According to r2SCAN ΔSCF on r2SCAN+rVV10 geometries, a C atom (in C4F5; bonded to 2 C and F) of reacted hexafluorobutadiene (split into C4F5 (on Hf and O) and F (on Hf)) on fluorinated monoclinic HfO2(001), with 7.6 bridging F per nm² (coverage 0.95 per nm²) (remark: not checked against measurements; one of several forms of this termination; the surface is metastable, as it has a lower form; other products may be lower) has a core-level C 1s binding-energy shift (relative to C bonded to 2 C and F in gaseous C4F6) of -0.87 eV, an initial-state part of the C 1s shift (relative to C bonded to 2 C and F in gaseous C4F6) of 0.40 eV and a final-state (screening) part of the C 1s shift (relative to C bonded to 2 C and F in gaseous C4F6) of -1.27 eV.
According to PBEsol ΔSCF on r2SCAN+rVV10 geometries, a C atom (bonded to 3 H and Si; one of 3 alike) of intact adsorbed SiHMe3 on bare m-ZrO2(-111) surface (at a coverage of 0.75/nm²) (remark: not checked against measurements; at best metastable, as a reacted form is lower) has a core-level C 1s binding-energy shift (relative to C bonded to 3 H and Si in gaseous SiHMe3) of -0.28 eV.
According to PBEsol ΔSCF on r2SCAN+rVV10 geometries, a C atom (in C4H8O; bonded to 2 H and 2 C; one of 2 alike) of reacted butanal (turned into C5H11O (with CH3 from the slab, on Si)) on silylated SiO2 (α-cristobalite, (101) face) with 2.4 –OSi(CH₃)₃ and 2.4 residual OH per nm² (at a coverage of 0.61/nm²) (remark: not checked against measurements; one of several forms of this termination; other products may be lower) has a core-level C 1s binding-energy shift (relative to C bonded to 2 H and 2 C in gaseous butanal, a mean over 2 such atoms) of -1.37 eV.
At the r2SCAN ΔSCF on r2SCAN+rVV10 geometries level, a C atom (in C5H7O2; bonded to H and 2 C) of reacted acetylacetone (enol) (split into C5H7O2 (on Zn) and H (on O)) on bare wurtzite ZnO(10-10) (coverage 0.75 per nm²) (remark: not checked against measurements; other products may be lower) shows a core-level C 1s binding-energy shift (relative to C bonded to H and 2 C in gaseous Hacac) of -0.73 eV, an initial-state part of the C 1s shift (relative to C bonded to H and 2 C in gaseous Hacac) of 0.56 eV and a final-state (screening) part of the C 1s shift (relative to C bonded to H and 2 C in gaseous Hacac) of -1.29 eV.
At the HSE06 ΔSCF on r2SCAN+rVV10 geometries level, a C atom (in C4F3; bonded to F and 2 C) of reacted hexafluorobutadiene (split into 3 × F (on Al) and C4F3 (on Al and N)) on bare AlN(10-10) (coverage 1.08 per nm²) (remark: not checked against measurements; other products may be lower) shows a core-level C 1s binding-energy shift (relative to C bonded to 2 C and F in gaseous C4F6) of -3.10 eV.
At the r2SCAN ΔSCF on r2SCAN+rVV10 geometries level, a C atom (bonded to 2 H and 2 C; one of 2 alike) of intact adsorbed Ru(EtCp)2 on clean Ge(100)-p(2×2) with buckled dimers (at a coverage of 0.78/nm²) (remark: not checked against measurements; partly dissociated, with a bond stretched by over 18%) shows a core-level C 1s binding-energy shift (relative to C bonded to 2 H and 2 C in gaseous Ru(EtCp)2) of -0.31 eV, an initial-state part of the C 1s shift (relative to C bonded to 2 H and 2 C in gaseous Ru(EtCp)2) of 1.30 eV and a final-state (screening) part of the C 1s shift (relative to C bonded to 2 H and 2 C in gaseous Ru(EtCp)2) of -1.61 eV.
According to PBEsol ΔSCF on r2SCAN+rVV10 geometries, a C atom (in C2H5; bonded to 3 H and C) of reacted ZnEt2 (split into C2H5Zn (on O) and C2H5 (on Al)) on bare amorphous Al2O3 (coverage 0.90 per nm²) (remark: not checked against measurements; one small patch, and a learned potential made the glass; other products may be lower) has a core-level C 1s binding-energy shift (relative to C bonded to 3 H and C in gaseous ZnEt2) of -0.35 eV.
According to r2SCAN ΔSCF on r2SCAN+rVV10 geometries, a C atom (in CH3; bonded to 3 H, and to 3 Ru of the surface) of reacted Pt(MeCp)Me3 (split into C2H6Pt (on Ru), C6H7 (on Ru) and CH3 (on Ru)) on bare (0001)-oriented ruthenium surface (at a coverage of 0.99/nm²) (remark: not checked against measurements; other products may be lower) has a core-level C 1s binding-energy shift (relative to C bonded to 3 H and Pt in gaseous Pt(MeCp)Me3, after adding the adsorbate-free surface's work function) of -0.02 eV.